Simulation summary

Formula & Space group & System & Method & Remark & Result \\
\hline
RuTi & Pm-3m & vacancy-mediated migration of niobium, substituting for Ti, as a complex with a vacant Ti site & DFT-r2SCAN & - & Bader charge of Nb in the lowest-energy configuration 1.18 e; μ(Nb) in the lowest-energy state 0 μB; relaxation volume Ω_rel of the lowest-energy state -3.6 Å3; minimum Nb-Ru distance in the ground state 2.62 Å; minimum Nb-Ti distance in the ground state 3.08 Å \\
TiSi & Pnma & Nb migration by the interstitial mechanism, axes b < c < a & DFT-r2SCAN & - & Bader charge of Nb in the lowest-energy configuration 0.91 e; μ(Nb) in the lowest-energy state 0.01 μB; relaxation volume Ω_rel of the lowest-energy state 25.6 Å3; minimum Nb-Si distance in the ground state 2.58 Å; minimum Nb-Ti distance in the ground state 3.20 Å \\
hydroxylated monoclinic HfO2(-111), with 2.3 terminal OH and 2.3 bridging OH per nm² & - & Nb atom (bonded to 5 Cl, and to O of the surface) of intact adsorbed NbCl5, coverage 0.76 per nm² & r2SCAN on r2SCAN+rVV10 geometries & a bond of the surface opens; less sure, as electrons probably drifted into a level that the hole pulls down & QTAIM charge of Nb in the presence of the core hole, including the hole's charge 2.24 e; Bader electrons gained by the adsorbate upon core-hole creation (overestimates the charge transfer) 0.46 \\
TaSi2 & P6_222 & niobium substitutional on silicon & DFT-r2SCAN & - & partial charge on niobium from Bader analysis 0.69 e; Nb magnetic moment 0 μB; Ω_rel 9.0 Å3; minimum Nb-Si distance 2.65 Å; minimum Nb-Ta distance 2.69 Å \\
m-ZrO2 & - & niobium–gallium defect pair (Nb(Zr)–Ga(Zr)), charge 0, atom: Nb with 7 O at 1.93 to 2.33 Å, part of the defect & DFT-r2SCAN & - & ground-state Bader charge of Nb 2.82 e \\
CoSi2 & Fm-3m & (111) cleavage through a layer of substitutional Nb on Co sites, fluorite-type, areal density 2.05 nm⁻² of Nb (1 in 4 primitive cells of the plane), charge-neutral, split between layers 1.53 Å apart, Si termination on both halves, Nb incorporated in the uncleaved crystal & DFT-r2SCAN & - & partial charge on niobium from Bader analysis 0.73 e; minimum Nb-Si distance 2.456 Å; expansion perpendicular to the sheet 0.16 Å \\